{"compound": "substitutional N on an O site near the amorphous SiO2/amorphous InGaZnO4 interface", "system": "site with 1 Ga, 1 In and 1 Si neighbors in amorphous InGaZnO4, 0.8 Å away from interface 1", "method": "DFT-r2SCAN", "remark": "one site in one model; a metastable level in HSE06; the glass itself may hold the carrier; includes a wider rearrangement of the stack; not converged with the cell's size; an unsure charge correction; the same calculation in HSE06 missed its lab check", "thermodynamic transition level ε(+5/0) relative to the valence band maximum of amorphous InGaZnO4 [eV]": 1.30, "thermodynamic transition level ε(+4/+3) relative to the valence band maximum of amorphous InGaZnO4 [eV]": 1.17}